Task: estimate the PBEsol+DMFT result for a (100)-oriented TiV2N surface (P4/nmm) (thickness t = 6.0 Å).
Answer: maximum PM-phase persistent d-shell moment 1.040 μB, instantaneous d-shell moment (maximum over sites) 2.173 μB and quasiparticle mass enhancement 1.672

Q: What does PBEsol+DMFT give for AgCrTiS4 (P2/m)?
A: The maximum PM-phase persistent d-shell moment is 3.045 μB and the instantaneous d-shell moment (maximum over sites) is 3.281 μB.

Q: What does PBEsol+DMFT give for Ga substituting for S (site 2 of 3) in V5S8 (C2/m) (12.5% Ga)?
A: The maximum PM-phase persistent d-shell moment is 1.951 μB and the instantaneous d-shell moment (maximum over sites) is 2.420 μB.

Task: estimate the PBEsol+DMFT result for CrCu7 (Fm-3m).
Answer: maximum PM-phase persistent d-shell moment 4.022 μB and instantaneous d-shell moment (maximum over sites) 4.148 μB

Q: What does PBEsol+DMFT give for a (110) film of TiCoNiCu (ca. 8 Å thick, outermost copper exchanged for aluminum)?
A: The maximum PM-phase persistent d-shell moment is 0.189 μB, the instantaneous d-shell moment (maximum over sites) is 1.621 μB and the quasiparticle mass enhancement is 1.275.

Q: What does PBEsol+DMFT give for FeRhS4 (P21/c) (remark: doubtful: differences from other cells or methods may come from unequal k-meshes, smearings or other settings)?
A: The maximum PM-phase persistent d-shell moment is 0.290 μB, the instantaneous d-shell moment (maximum over sites) is 1.555 μB and the quasiparticle mass enhancement is 1.179.

Q: What does PBEsol+DMFT give for Nb4N5 (I4/m)?
A: The maximum PM-phase persistent d-shell moment is 0.071 μB, the instantaneous d-shell moment (maximum over sites) is 1.552 μB and the quasiparticle mass enhancement is 1.072.

Q: What does PBEsol+DMFT give for RuCo3 (P-3m1)?
A: The maximum PM-phase persistent d-shell moment is 0.822 μB, the instantaneous d-shell moment (maximum over sites) is 1.645 μB and the quasiparticle mass enhancement is 2.188.

Task: estimate the PBEsol+DMFT result for the (11-20) surface of SrCoNi2 (R-3m) (4.0 Å film).
Answer: maximum PM-phase persistent d-shell moment 1.629 μB and instantaneous d-shell moment (maximum over sites) 1.829 μB

Task: estimate the PBEsol+DMFT result for CdVO3 (Pnma).
Answer: maximum PM-phase persistent d-shell moment 0.998 μB and instantaneous d-shell moment (maximum over sites) 1.583 μB

Task: estimate the PBEsol+DMFT result for Rh replacing Ni in Ni2GeO4 (Fd-3m) (on 1 of 8 sublattice sites).
Answer: maximum PM-phase persistent d-shell moment 1.884 μB and instantaneous d-shell moment (maximum over sites) 1.915 μB

Task: estimate the PBEsol+DMFT result for AgCuO2 (P63/mmc).
Answer: maximum PM-phase persistent d-shell moment 0.593 μB and instantaneous d-shell moment (maximum over sites) 1.009 μB